DFT results

When TbAg(C₂O₄)(SO₄)·H₂O (space group C2/m, #12) is calculated with r2SCAN+rVV10 shifted to the HSE06 gap, the n<sub>∞</sub> is 1.68, the high-frequency dielectric constant ε<sub>∞</sub> is 2.84, the refractive index at 589 nm is 1.71, the static electronic birefringence is 0.134, the birefringence (λ = 589 nm) is 0.139 and the V<sub>d</sub> is 47.